First-principles data

crystal	space group	system	functional	remark	result
hexagonal Os	P6₃/mmc	(101̄0) face, slab thickness 16.6 Å, relaxed 1×1 surface cell, interlayer spacing at the cut 1.58 Å, Os at a depth of 2.24 Å from the outermost atom	DFT (r2SCAN)	r2SCAN probably overstates the clean faces' magnetism	outward displacement from the bulk site 0.01 Å; lateral displacement from the bulk site 0.00 Å; Bader charge 0.08 e; shortest Os-Os distance 2.623 Å; atomic magnetic moment 0.04 μB
rhombohedral InGaZnO₄	R3m	(0001) face, cation-ordered R3m structure, 17.2 Å slab, relaxed in the 1×1 cell, cut between atomic planes 1.96 Å apart, with O outermost on one side and Ga and O on the other, on the side cut with Ga and O outermost, for the Ga atom 0.39 Å below the outermost atom	DFT (r2SCAN)	a lower structure may be missing; may depend on the slab's thickness	outward displacement from the bulk site 0.01 Å; lateral displacement from the bulk site 0.00 Å; Bader charge 1.74 e; shortest Ga-O distance 1.894 Å; atomic magnetic moment 0.01 μB
tetragonal TaAl₃	I4/mmm	(110) face, relaxed 1×1 D0_22 slab (16.3 Å thick, cut at a 1.36 Å layer gap, Al termination opposite an Ta+Al termination), Al-terminated face, Ta atom 1.24 Å below the outermost atom	DFT (r2SCAN)	-	outward displacement from the bulk site 0.00 Å; lateral displacement from the bulk site 0.00 Å; Bader charge -0.85 e; shortest Ta-Al distance 2.715 Å
hexagonal MoP	P6̄m2	(101̄1) face, WC prototype, asymmetric slab 16.8 Å thick, relaxed (1×1) cell, interplanar gap at the cut 1.75 Å, Mo and P terminations, Mo site 2.50 Å beneath the outermost atom of the P-terminated surface	DFT (r2SCAN)	r2SCAN probably overstates the clean faces' magnetism	outward displacement from the bulk site 0.01 Å; lateral displacement from the bulk site 0.00 Å; Bader charge 0.80 e; shortest Mo-P distance 2.446 Å; atomic magnetic moment 0.12 μB
cubic Ir	Fm3̄m	kink in the [011]-oriented step on the (100) surface, 6-fold coordinated Ir site (neighbors within 3.25 Å) on vicinal (29 5̄ 3) with 9.8 Å wide terraces and a kink–kink distance of 10.8 Å, no reconstruction	DFT (PBEsol)	-	outward displacement from the bulk site (normal to the vicinal surface) -0.20 Å; mean change in its bond lengths from the bulk -3.6 %; centre of its occupied d states (relative to the Fermi level) -2.77 eV
hexagonal AlN	P6₃mc	(0001) face, wurtzite, 19.9 Å slab relaxed in a 1×1 surface cell, cleaved between planes 1.90 Å apart, N-terminated face (opposite face Al-terminated), outermost N atom	DFT (r2SCAN)	may depend on the slab's thickness	outward displacement from the bulk site -0.21 Å; lateral displacement from the bulk site 0.00 Å; Bader charge -1.94 e; shortest N-Al distance 1.833 Å; atomic magnetic moment 0.40 μB
TiN	Fm-3m	open step along [11-2] on the Ti-ended (111) surface, unreconstructed, one layer high, from the vicinal (7 11 9) surface with terraces 13.4 Å wide, lowest-energy edge termination in PBEsol at midway chemical potentials, whose least coordinated atom is Ti with 3 neighbours, with 1 more N atom per period than the crystal and its terraces would have, for the N atom with 4 neighbours within 2.53 Å	DFT (PBEsol)	-	outward displacement from the bulk site (normal to the vicinal surface) -0.04 Å; mean change in its bond lengths from the bulk -4.0 %
Ti2N	P42/mnm	(100) surface, anti-rutile-type structure, 19.7 Å slab, relaxed in the 1×1 cell, cut between atomic planes 0.46 Å apart, with Ti outermost on both sides, for the Ti atom 2.36 Å below the outermost atom	DFT (r2SCAN)	r2SCAN probably overstates the clean faces' magnetism	outward displacement from the bulk site -0.09 Å; lateral displacement from the bulk site 0.12 Å; Bader charge 0.93 e; shortest Ti-N distance 2.078 Å; atomic magnetic moment 0.13 μB
Co	P63/mmc	step along [-12-10] on the (10-10) surface, unreconstructed, terrace ending in a close pair of planes, one layer high, from the vicinal (30-31) surface with terraces 11.9 Å wide, second lowest-energy edge termination in PBEsol, whose least coordinated atom is Co with 6 neighbours, for the Co atom with 11 neighbours within 2.92 Å	DFT (PBEsol)	-	outward displacement from the bulk site (normal to the vicinal surface) -0.02 Å; mean change in its bond lengths from the bulk -1.0 %; centre of its occupied d states (relative to the Fermi level) -2.28 eV; atomic magnetic moment 1.59 μB
orthorhombic Cu₃Sn	Pmmn	(010) face, D0a structure, axes b < c < a, 17.1 Å slab, relaxed in the 1×1 cell, cut between atomic planes 2.14 Å apart, with Cu and Sn outermost on both sides, for the Sn atom 2.40 Å below the outermost atom	DFT (r2SCAN)	-	outward displacement from the bulk site 0.01 Å; lateral displacement from the bulk site 0.03 Å; Bader charge 0.28 e; shortest Sn-Cu distance 2.659 Å
ZrN	Fm-3m	(210) surface, 15.4 Å slab, relaxed in the 1×1 cell, cut between atomic planes 1.03 Å apart, with Zr and N outermost on both sides, for the N atom 1.00 Å below the outermost atom	DFT (r2SCAN)	r2SCAN probably overstates the clean faces' magnetism	outward displacement from the bulk site -0.01 Å; lateral displacement from the bulk site 0.09 Å; Bader charge -1.84 e; shortest N-Zr distance 2.072 Å
cubic BaSnO₃	Pm3̄m	(100) face, cubic perovskite structure, 16.5 Å slab, relaxed in the 1×1 cell, cut between atomic planes 2.07 Å apart, with Ba and O outermost on one side and Sn and O on the other, on the side cut with Sn and O outermost, for the Ba atom 1.99 Å below the outermost atom	DFT (r2SCAN)	may depend on the slab's thickness	outward displacement from the bulk site 0.04 Å; lateral displacement from the bulk site 0.00 Å; Bader charge 1.58 e; shortest Ba-O distance 2.868 Å
hexagonal MoSi₂	P6₂22	(0001) face, structure type C40, slab: 19.7 Å, surface cell: 1×1, relaxed, layer spacing at cleavage plane: 2.19 Å, termination: Mo + Si on each face, site: topmost Si	DFT (r2SCAN)	treated as a metal, though r2SCAN gives it a small gap	outward displacement from the bulk site 0.03 Å; lateral displacement from the bulk site 0.07 Å; Bader charge -0.11 e; shortest Si-Si distance 2.543 Å
orthorhombic Si₂N₂O	Cmc2₁	(010) face, sinoite structure, axes c < b < a, 16.5 Å slab relaxed in the 1×1 surface cell, cleaved between atomic planes 1.37 Å apart, N-terminated on both sides, Si atom 1.20 Å below the outermost atom	DFT (r2SCAN)	-	outward displacement from the bulk site 0.06 Å; lateral displacement from the bulk site 0.04 Å; Bader charge 3.15 e; shortest Si-O distance 1.629 Å
monoclinic Ga₂O₃	C2/m	(111) face, β-gallia-type structure, axes b < c < a, β = 104°, 17.9 Å slab, relaxed in the 1×1 cell, cut between atomic planes 1.16 Å apart, with O outermost on both sides, on one of the slab's two faces, for the Ga atom 0.72 Å below the outermost atom	DFT (r2SCAN)	a lower structure may be missing	outward displacement from the bulk site -0.21 Å; lateral displacement from the bulk site 0.23 Å; Bader charge 1.84 e; shortest Ga-O distance 1.78 Å
ZnTe	F-43m	(110) surface, 19.5 Å slab, relaxed in the 1×1 cell, cut between atomic planes 2.16 Å apart, with Zn and Te outermost on both sides, for the Zn atom 0.73 Å below the outermost atom	DFT (r2SCAN)	-	outward displacement from the bulk site -0.53 Å; lateral displacement from the bulk site 0.44 Å; Bader charge 0.56 e; shortest Zn-Te distance 2.585 Å
cubic Ni	Fm3̄m	kink on the close-packed B-type step (triangular microfacet) on the (111) surface, 6-fold coordinated Ni site (neighbors within 2.94 Å) on vicinal (13 15 7) with 7.1 Å wide terraces and a kink–kink distance of 8.6 Å, no reconstruction	DFT (PBEsol)	-	outward displacement from the bulk site (normal to the vicinal surface) -0.14 Å; mean change in its bond lengths from the bulk -2.7 %; centre of its occupied d states (relative to the Fermi level) -1.62 eV; atomic magnetic moment 0.77 μB
cubic W	Im3̄m	kink in the [001]-oriented step on the (110) surface, 7-fold coordinated W site (neighbors within 3.28 Å) on vicinal (14 7 1̄) with 6.7 Å wide terraces and a kink–kink distance of 11.0 Å, no reconstruction	DFT (PBEsol)	-	outward displacement from the bulk site (normal to the vicinal surface) -0.22 Å; mean change in its bond lengths from the bulk -3.8 %; centre of its occupied d states (relative to the Fermi level) -2.19 eV
NiAl	Pm-3m	kink in the step along [1-11] on the (110) surface, unreconstructed, from the vicinal (10 7 -2) surface with kinks 11.6 Å apart and terraces 8.5 Å wide, the sort of kink that has 0.5 fewer Al atoms than the crystal and its terraces would have, for the Ni atom with 9 neighbours within 2.98 Å	DFT (PBEsol)	-	outward displacement from the bulk site (normal to the vicinal surface) -0.17 Å; mean change in its bond lengths from the bulk -2.3 %; centre of its occupied d states (relative to the Fermi level) -1.75 eV
cubic RuAl	Pm3̄m	kink in the [11̄1]-oriented step on the (110) surface, unreconstructed vicinal (10 7 2̄) surface, kink spacing 12.0 Å, terrace width 8.9 Å, kink with 0.5 extra Al atoms relative to bulk and terraces, Al atom with 8 neighbours within 3.09 Å	DFT (PBEsol)	-	outward displacement from the bulk site (normal to the vicinal surface) -0.09 Å; mean change in its bond lengths from the bulk -1.8 %
IrSi	Pnma	(001) surface, MnP-type structure, axes b < a < c, 18.8 Å slab, relaxed in the 1×1 cell, cut between atomic planes 0.79 Å apart, with Si outermost on both sides, for the outermost Si atom	DFT (r2SCAN)	r2SCAN probably overstates the clean faces' magnetism	outward displacement from the bulk site -0.20 Å; lateral displacement from the bulk site 0.20 Å; Bader charge 1.00 e; shortest Si-Ir distance 2.394 Å
TiAl3	I4/mmm	(001) surface, D022 structure, 17.1 Å slab, relaxed in the 1×1 cell, cut between atomic planes 2.14 Å apart, with Al outermost on one side and Ti and Al on the other, on the side cut with Ti and Al outermost, for the Al atom 2.11 Å below the outermost atom	DFT (r2SCAN)	r2SCAN probably overstates the clean faces' magnetism	outward displacement from the bulk site -0.01 Å; lateral displacement from the bulk site 0.00 Å; Bader charge -0.31 e; shortest Al-Al distance 2.702 Å; atomic magnetic moment 0.01 μB